With LAK, we obtain for Co2Si (Pnma) a μ$_{spin}$(Co) of 1.50 Bohr magnetons.
With evGW0, we obtain for Zn$_2$MoO$_4$(TeO$_3$) (P2$_1$, #4) (on the r2SCAN structure) a theoretical band gap of 6.15 eV.
Calculations on diamond cubic Si (Fd-3m) with vdW-DF3-opt2 (remark: without LO-TO splitting) yield a highest Γ-point phonon frequency of 507 cm^-1. Experimentally, it has a highest zone-centre phonon of 523 cm⁻¹ (298 K, Raman scattering).
With r²SCAN0, we obtain for Rb$_2$ZrF$_6$ (rubidium hexafluorozirconate) (P$\bar{3}$m1, #164) (remark: the highest of several in any direction) a Γ-point LO phonon wavenumber of 597 cm^-1.